First-principles data

Q: What does r2SCAN+U give for RaNiO₂ [#63]?
A: The hull distance is 0.0 meV per atom, the density is 7.87 g/cc and the SOC-corrected formation energy is -1.919 eV per atom.